DFT results

When GeSSe (space group No. 14) is calculated with r2SCAN+D3(BJ), the hole mass (harmonic mean over directions) is 0.598 m_e. We ran PET-OMat-S (machine-learned potential) on Mn6Fe4CoGe (space group No. 38) and found that its volume is 11.6 Å³ per atom.